First-principles data

According to LDA, the point defect Cl_Se in 2H-WSe2 (-0.5% biaxial strain in the (0001) plane, 1/16 doping) (remark: doubtful: the cell isn't fully relaxed) has a net spin magnetic moment per cell of 0.001 μB and a largest atomic spin magnetic moment of 0.001 μB.